Computed values

CaAu4Ga2Al (space group R-3m) was studied in DFT (r2SCAN), where its Drude plasma energy ħΩ_p equals 5.96 eV, its √⟨v_F²⟩ equals 9.43 ×10⁵ m/s, its bulk resistivity × electron mean free path equals 13.9 ×10⁻¹⁶ Ω m², its min. plasma freq. equals 3.24 eV, its largest intraband plasma frequency equals 6.93 eV and its best-axis ρλ equals 10.6 ×10⁻¹⁶ Ω m². Rh₂PtSb (space group Immm) was studied in DFT (r2SCAN), where its Drude plasma energy ħΩ_p equals 4.77 eV, its √⟨v_F²⟩ equals 3.53 ×10⁵ m/s, its bulk resistivity × electron mean free path equals 9.40 ×10⁻¹⁶ Ω m², its min. plasma freq. equals 3.96 eV, its largest intraband plasma frequency equals 5.63 eV and its best-axis ρλ equals 7.62 ×10⁻¹⁶ Ω m². Within DFT (r2SCAN), Hf₂ZrNi₄As₄ (space group Pm) is found to have a Drude plasma energy ħΩ_p of 1.06 eV, a √⟨v_F²⟩ of 2.20 ×10⁵ m/s, a bulk resistivity × electron mean free path of 104 ×10⁻¹⁶ Ω m², a min. plasma freq. of 0.76 eV, a largest intraband plasma frequency of 1.27 eV and a best-axis ρλ of 71.1 ×10⁻¹⁶ Ω m². Zr₂Se₃ (space group Cc) was studied in DFT (r2SCAN), where its Drude plasma energy ħΩ_p equals 2.79 eV, its √⟨v_F²⟩ equals 3.79 ×10⁵ m/s, its bulk resistivity × electron mean free path equals 24.5 ×10⁻¹⁶ Ω m², its min. plasma freq. equals 1.11 eV, its largest intraband plasma frequency equals 3.41 eV and its best-axis ρλ equals 17.2 ×10⁻¹⁶ Ω m². Within DFT (r2SCAN), ScRhGa₂ (space group Cmcm) is found to have a Drude plasma energy ħΩ_p of 4.88 eV, a √⟨v_F²⟩ of 5.17 ×10⁵ m/s, a bulk resistivity × electron mean free path of 11.3 ×10⁻¹⁶ Ω m², a min. plasma freq. of 4.53 eV, a largest intraband plasma frequency of 5.40 eV and a best-axis ρλ of 9.41 ×10⁻¹⁶ Ω m². LaPdCuIn (space group R3m) was studied in DFT (r2SCAN), where its Drude plasma energy ħΩ_p equals 4.79 eV, its √⟨v_F²⟩ equals 4.84 ×10⁵ m/s, its bulk resistivity × electron mean free path equals 12.4 ×10⁻¹⁶ Ω m², its min. plasma freq. equals 2.95 eV, its largest intraband plasma frequency equals 5.49 eV and its best-axis ρλ equals 10.3 ×10⁻¹⁶ Ω m². Within DFT (r2SCAN), LaYIr₂Ga₂ (space group P3̄m1) is found to have a Drude plasma energy ħΩ_p of 4.49 eV, a √⟨v_F²⟩ of 5.49 ×10⁵ m/s, a bulk resistivity × electron mean free path of 14.2 ×10⁻¹⁶ Ω m², a min. plasma freq. of 3.52 eV, a largest intraband plasma frequency of 4.90 eV and a best-axis ρλ of 12.3 ×10⁻¹⁶ Ω m². Pd₈Bi (space group I4/mmm) was studied in DFT (r2SCAN), where its Drude plasma energy ħΩ_p equals 4.40 eV, its √⟨v_F²⟩ equals 3.33 ×10⁵ m/s, its bulk resistivity × electron mean free path equals 10.2 ×10⁻¹⁶ Ω m², its min. plasma freq. equals 4.30 eV, its largest intraband plasma frequency equals 4.59 eV and its best-axis ρλ equals 10.1 ×10⁻¹⁶ Ω m². W₂NiB₂ (space group Immm) was studied in DFT (r2SCAN), where its Drude plasma energy ħΩ_p equals 3.41 eV, its √⟨v_F²⟩ equals 3.89 ×10⁵ m/s, its bulk resistivity × electron mean free path equals 18.1 ×10⁻¹⁶ Ω m², its min. plasma freq. equals 3.32 eV, its largest intraband plasma frequency equals 3.47 eV and its best-axis ρλ equals 17.9 ×10⁻¹⁶ Ω m². Within DFT (r2SCAN), YMg6Ag6 (space group Immm) is found to have a Drude plasma energy ħΩ_p of 4.69 eV, a √⟨v_F²⟩ of 6.09 ×10⁵ m/s, a bulk resistivity × electron mean free path of 14.9 ×10⁻¹⁶ Ω m², a min. plasma freq. of 4.57 eV, a largest intraband plasma frequency of 4.89 eV and a best-axis ρλ of 13.9 ×10⁻¹⁶ Ω m². Within DFT (r2SCAN), ScHf₃ (space group Pmm2) is found to have a Drude plasma energy ħΩ_p of 3.19 eV, a √⟨v_F²⟩ of 3.74 ×10⁵ m/s, a bulk resistivity × electron mean free path of 18.8 ×10⁻¹⁶ Ω m², a min. plasma freq. of 2.44 eV, a largest intraband plasma frequency of 3.63 eV and a best-axis ρλ of 14.6 ×10⁻¹⁶ Ω m². La₃Ni₈Ag (space group R3m) was studied in DFT (r2SCAN), where its Drude plasma energy ħΩ_p equals 1.83 eV, its √⟨v_F²⟩ equals 1.86 ×10⁵ m/s, its bulk resistivity × electron mean free path equals 28.8 ×10⁻¹⁶ Ω m², its min. plasma freq. equals 1.68 eV, its largest intraband plasma frequency equals 1.91 eV and its best-axis ρλ equals 26.7 ×10⁻¹⁶ Ω m². Within DFT (r2SCAN), LaYGa₂ (space group P4/mmm) is found to have a Drude plasma energy ħΩ_p of 3.91 eV, a √⟨v_F²⟩ of 5.50 ×10⁵ m/s, a bulk resistivity × electron mean free path of 19.8 ×10⁻¹⁶ Ω m², a min. plasma freq. of 3.02 eV, a largest intraband plasma frequency of 4.29 eV and a best-axis ρλ of 17.0 ×10⁻¹⁶ Ω m². Sc3ZrO (space group Cm) was studied in DFT (r2SCAN), where its Drude plasma energy ħΩ_p equals 0.98 eV, its √⟨v_F²⟩ equals 1.08 ×10⁵ m/s, its bulk resistivity × electron mean free path equals 59.9 ×10⁻¹⁶ Ω m², its min. plasma freq. equals 0.91 eV, its largest intraband plasma frequency equals 1.06 eV and its best-axis ρλ equals 52.3 ×10⁻¹⁶ Ω m². Within DFT (r2SCAN), Y₃CSb (space group Cmmm) is found to have a Drude plasma energy ħΩ_p of 2.81 eV, a √⟨v_F²⟩ of 3.93 ×10⁵ m/s, a bulk resistivity × electron mean free path of 25.5 ×10⁻¹⁶ Ω m², a min. plasma freq. of 2.44 eV, a largest intraband plasma frequency of 3.07 eV and a best-axis ρλ of 21.9 ×10⁻¹⁶ Ω m². La₂Cu₂AsO₂S (space group P4mm) was studied in DFT (r2SCAN), where its Drude plasma energy ħΩ_p equals 2.53 eV, its √⟨v_F²⟩ equals 4.71 ×10⁵ m/s, its bulk resistivity × electron mean free path equals 36.6 ×10⁻¹⁶ Ω m², its min. plasma freq. equals 0.31 eV, its largest intraband plasma frequency equals 3.09 eV and its best-axis ρλ equals 24.6 ×10⁻¹⁶ Ω m². ScNi₃P₂ (space group C2/m) was studied in DFT (r2SCAN), where its Drude plasma energy ħΩ_p equals 2.37 eV, its √⟨v_F²⟩ equals 2.36 ×10⁵ m/s, its bulk resistivity × electron mean free path equals 22.0 ×10⁻¹⁶ Ω m², its min. plasma freq. equals 1.83 eV, its largest intraband plasma frequency equals 2.88 eV and its best-axis ρλ equals 16.6 ×10⁻¹⁶ Ω m². KFeTc₂O₈ (space group C2/m) was studied in r²SCAN+U, where its Drude plasma energy ħΩ_p equals 1.20 eV, its √⟨v_F²⟩ equals 1.77 ×10⁵ m/s, its bulk resistivity × electron mean free path equals 62.3 ×10⁻¹⁶ Ω m², its min. plasma freq. equals 0.40 eV, its largest intraband plasma frequency equals 1.55 eV and its best-axis ρλ equals 36.4 ×10⁻¹⁶ Ω m². NaDyPd₆O₈ (space group Pm3̄) was studied in DFT (r2SCAN), where its Drude plasma energy ħΩ_p equals 1.05 eV, its √⟨v_F²⟩ equals 1.83 ×10⁵ m/s and its bulk resistivity × electron mean free path equals 90.6 ×10⁻¹⁶ Ω m². Within DFT (r2SCAN), YRhGe₃ (space group I4mm) is found to have a Drude plasma energy ħΩ_p of 4.03 eV, a √⟨v_F²⟩ of 6.47 ×10⁵ m/s, a bulk resistivity × electron mean free path of 20.4 ×10⁻¹⁶ Ω m², a min. plasma freq. of 3.99 eV, a largest intraband plasma frequency of 4.11 eV and a best-axis ρλ of 18.3 ×10⁻¹⁶ Ω m². Within DFT (r2SCAN), manganese monogermanide (space group P6/mmm) is found to have a Drude plasma energy ħΩ_p of 4.50 eV, a √⟨v_F²⟩ of 6.24 ×10⁵ m/s, a bulk resistivity × electron mean free path of 16.6 ×10⁻¹⁶ Ω m², a min. plasma freq. of 3.23 eV, a largest intraband plasma frequency of 6.32 eV and a best-axis ρλ of 9.87 ×10⁻¹⁶ Ω m². Within DFT (r2SCAN), V₂W₃Mo₂ (space group C2/m) is found to have a Drude plasma energy ħΩ_p of 6.40 eV, a √⟨v_F²⟩ of 7.25 ×10⁵ m/s, a bulk resistivity × electron mean free path of 9.25 ×10⁻¹⁶ Ω m², a min. plasma freq. of 5.92 eV, a largest intraband plasma frequency of 6.74 eV and a best-axis ρλ of 8.73 ×10⁻¹⁶ Ω m². Within DFT (r2SCAN), Ir₃Ge₂ (space group Cmcm) is found to have a Drude plasma energy ħΩ_p of 3.64 eV, a √⟨v_F²⟩ of 5.04 ×10⁵ m/s, a bulk resistivity × electron mean free path of 21.0 ×10⁻¹⁶ Ω m², a min. plasma freq. of 2.06 eV, a largest intraband plasma frequency of 5.47 eV and a best-axis ρλ of 10.1 ×10⁻¹⁶ Ω m². BaAu₂In (space group P6₃/mmc) was studied in DFT (r2SCAN), where its Drude plasma energy ħΩ_p equals 5.23 eV, its √⟨v_F²⟩ equals 7.54 ×10⁵ m/s, its bulk resistivity × electron mean free path equals 15.5 ×10⁻¹⁶ Ω m², its min. plasma freq. equals 2.56 eV, its largest intraband plasma frequency equals 6.14 eV and its best-axis ρλ equals 11.8 ×10⁻¹⁶ Ω m². RhPt₆Ge (space group Fmmm) was studied in DFT (r2SCAN), where its Drude plasma energy ħΩ_p equals 4.16 eV, its √⟨v_F²⟩ equals 3.06 ×10⁵ m/s, its bulk resistivity × electron mean free path equals 9.94 ×10⁻¹⁶ Ω m², its min. plasma freq. equals 3.46 eV, its largest intraband plasma frequency equals 5.05 eV and its best-axis ρλ equals 7.10 ×10⁻¹⁶ Ω m². Within DFT (r2SCAN), BaSrMgZn (space group P4mm) is found to have a Drude plasma energy ħΩ_p of 3.48 eV, a √⟨v_F²⟩ of 4.85 ×10⁵ m/s, a bulk resistivity × electron mean free path of 21.2 ×10⁻¹⁶ Ω m², a min. plasma freq. of 2.63 eV, a largest intraband plasma frequency of 3.84 eV and a best-axis ρλ of 18.3 ×10⁻¹⁶ Ω m². Within DFT (r2SCAN), SrMgRh (space group Pnma) is found to have a Drude plasma energy ħΩ_p of 3.04 eV, a √⟨v_F²⟩ of 4.38 ×10⁵ m/s, a bulk resistivity × electron mean free path of 25.4 ×10⁻¹⁶ Ω m², a min. plasma freq. of 2.84 eV, a largest intraband plasma frequency of 3.31 eV and a best-axis ρλ of 20.8 ×10⁻¹⁶ Ω m². Within DFT (r2SCAN), CrFe (space group Cmme) is found to have a Drude plasma energy ħΩ_p of 4.58 eV, a √⟨v_F²⟩ of 3.66 ×10⁵ m/s, a bulk resistivity × electron mean free path of 9.37 ×10⁻¹⁶ Ω m², a min. plasma freq. of 1.80 eV, a largest intraband plasma frequency of 5.57 eV and a best-axis ρλ of 6.51 ×10⁻¹⁶ Ω m². Y₅Pd₆ (space group Cmmm) was studied in DFT (r2SCAN), where its Drude plasma energy ħΩ_p equals 3.61 eV, its √⟨v_F²⟩ equals 4.12 ×10⁵ m/s, its bulk resistivity × electron mean free path equals 17.7 ×10⁻¹⁶ Ω m², its min. plasma freq. equals 3.10 eV, its largest intraband plasma frequency equals 4.33 eV and its best-axis ρλ equals 12.7 ×10⁻¹⁶ Ω m². Within DFT (r2SCAN), Fr2AlTe3O12 (space group R-3m) is found to have a Drude plasma energy ħΩ_p of 0.82 eV, a √⟨v_F²⟩ of 1.05 ×10⁵ m/s, a bulk resistivity × electron mean free path of 81.4 ×10⁻¹⁶ Ω m², a min. plasma freq. of 0.64 eV, a largest intraband plasma frequency of 1.09 eV and a best-axis ρλ of 47.9 ×10⁻¹⁶ Ω m². Zr12ZnAl3 (space group P4/mmm) was studied in DFT (r2SCAN), where its Drude plasma energy ħΩ_p equals 3.17 eV, its √⟨v_F²⟩ equals 3.13 ×10⁵ m/s, its bulk resistivity × electron mean free path equals 16.3 ×10⁻¹⁶ Ω m², its min. plasma freq. equals 3.13 eV, its largest intraband plasma frequency equals 3.27 eV and its best-axis ρλ equals 16.3 ×10⁻¹⁶ Ω m². Within DFT (r2SCAN), Y₂Fe₃Al (space group P6₃/mmc) is found to have a Drude plasma energy ħΩ_p of 2.05 eV, a √⟨v_F²⟩ of 2.05 ×10⁵ m/s, a bulk resistivity × electron mean free path of 26.6 ×10⁻¹⁶ Ω m², a min. plasma freq. of 2.04 eV, a largest intraband plasma frequency of 2.06 eV and a best-axis ρλ of 23.7 ×10⁻¹⁶ Ω m².